[DFT (r2SCAN)] Sc₄PtIn₃ in P4/mmm, (110)-oriented surface, film 4.6 angstroms in thickness (remark: doubtful): density of states within about 0.2 eV of the Fermi level = 0.699 states/eV per atom
[DFT (r2SCAN)] KAuSe in Cmcm, (010)-oriented surface, film 16.3 angstroms in thickness: calculated smallest direct gap = 2.259 eV
[MS0] BaCu₂O₂ in I4₁/amd, substitutional Zr on the Cu site (Zr_Cu), substituted fraction x = 1/12 (remark: doubtful: it includes the strain energy of another functional's geometry): substitution energy = -0.07 eV
[DFT (r2SCAN)] Pd₂ZnIn in P4/mmm: density of states within about 0.4 eV of the Fermi level = 0.366 states/eV per atom
[optB86b-vdW] MoAl₄ in Cm, substitutional Pt on the Mo site (Pt_Mo) (10-fold site), substituted fraction x = 1/6: density of states within about 0.4 eV of the Fermi level = 0.298 states/eV per atom
[DFT (PBEsol)] tetragonal lanthanum orthovanadate, substitutional Sr on the La site (Sr_La), substituted fraction x = 1/6: substitution energy = 4.18 eV
[hybrid DFT (HSE06)] CaFeOSe in Pnma, neutral interstitial Fe (Feᵢ), 32-atom supercell, elemental reference states (remark: doubtful: it includes the strain energy of another functional's geometry): formation energy = 5.10 eV
[DFT (r2SCAN)] B2 PdAl, substitutional Mo on the Pd site (Mo_Pd), substituted fraction x = 1/16: lattice constant a = 3.055 Å, mean distance from the doped site to its 8 nearest neighbours = 2.637 Å, change in volume per atom = 0.327 %
[DFT (r2SCAN)] MnFe₇ in I4/mmm, substitutional Cd on the Mn site (Cd_Mn), substituted fraction x = 1/4: density of states within about 0.4 eV of the Fermi level = 0.763 states/eV per atom, spin polarisation near the Fermi level = -57.92 %, net spin moment of the cell = 84.49 μB, largest spin moment on one atom = 3.457 μB
[hybrid DFT (HSE06)] LaTl₅Te₄ in C2/m, (010)-oriented surface, film 6.9 angstroms in thickness: ionization energy = 4.52 eV
[AM05] powellite (calcium molybdenum oxide), (101)-oriented surface, film 14.2 angstroms in thickness: electron affinity = 2.21 eV
[hybrid DFT (HSE06)] Nb3Au in Pm-3n, W substituting for Nb, 1 in 24 (remark: doubtful: the cells may differ in a second way, such as a distortion that only some of them made, so their differences needn't come from the stated change): density of states within about 0.4 eV of the Fermi level = 0.940 states/eV per atom
[N12] ordered Sc₀.₅In₀.₅N in P3m1, (112̄0)-oriented surface, film 5.3 angstroms in thickness: ionization energy = 4.18 eV
[PET-MAD-S 1.6 (machine-learned potential)] Y₆Ge₂BiTe₃ in C2/m, neutral Bi antisite on the Ge site (Bi_Ge), 36-atom supercell, elemental reference states: formation energy = 0.23 eV
[DFT-LDA] ordered LiTe₀.₅S₁.₅ in P2₁/c, (010)-oriented surface, film 17.0 angstroms in thickness (remark: doubtful: it includes the strain energy of another functional's geometry): surface energy = 0.72 J/m²
[DFT (r2SCAN)] LiO2 in Pbca, (100) surface, 7.7 Å film: surface energy = 0.62 J/m²